DFT results

Formula, Symmetry, System, Functional, Remark, Result
BaCu₃InS₄, "Ama2, No. 40", "Cd_In center, site fraction 1/4", AM05, doubtful: it includes the strain energy of another functional's geometry, energy of substitution 0.40 eV
Fe₅Ir(010) surface, "Cmmm, No. 65", 17.3 Å thick film, r2SCAN, -, surface energy 2.56 J/m^2
VCdI4, C2/m, -, rVV10, -, harmonic average of the effective mass of holes over crystal directions 1.785 m0; Hill shear modulus 10.58 GPa; Young's modulus E in the Hill approximation 27.38 GPa; maximum spin magnetic moment on a single atom 2.707 μB; isotropic Poisson ratio (VRH) 0.294
IrCo₂Ni₂Al₅, "P4mm, No. 99", "Ir_Ni[0] center (next to 8 Al, 1 Co, 1 Ir and 4 Ni), supercell size: 40 atoms", r2SCAN, -, "avg. 1NN radial relaxation around the defect (+ outward, − inward) 0.028 angstrom; displacement d_max of the most displaced host atom 0.046 angstrom"
TiIn, Pmma, "(100) surface, 9.7 Å film", HSEsol, doubtful: it includes the strain energy of another functional's geometry, surface energy 1.35 J/m^2
MgTiPd, "P4/nmm, No. 129", "Pd_Ti[0] center, 54-atom cell, chemical potentials of the pure elements", AM05, doubtful: it includes the strain energy of another functional's geometry, energy of formation 0.52 eV
ordered MoSSe₀.₅Te₀.₅, "Cm, No. 8", "isolated sheet, layer count 2", rev-vdW-DF2, doubtful, valence band maximum below the vacuum level 5.79 eV
In3Ga2Te3Se2, I4/mmm, "(100) surface, 8.3 Å film", optPBE-vdW, -, average DOS within approximately ±0.2 eV of the Fermi level 0.143 states/eV per atom
Fr₄IrO₄, "C2/m, No. 12", "V_Fr[0] center (6-fold site), 36-atom cell, chemical potentials of the pure elements", MS1, not the ground state; doubtful: it includes the strain energy of another functional's geometry, energy of formation 1.29 eV
MnCo2Sn, Fm-3m, "Ge substituting for Co, 1 in 16", r2SCAN, -, cell parameter a 6.022 angstrom; mean dopant–neighbour distance over the 8 closest atoms 2.730 angstrom; relative change in mean atomic volume 3.612 %
Hf₅Te₄, "I4/m, No. 87", "Sn_Hf center (13-fold site), site fraction 1/15", r2SCAN, -, cell length c 3.818 angstrom; mean dopant–neighbour distance over the 13 closest atoms 3.284 angstrom; relative change in mean atomic volume 1.390 %
Ta₂PtPd₄(100) surface, "C2/m, No. 12", 13.3 Å thick film, r2SCAN, -, E_vac − E_F 4.46 eV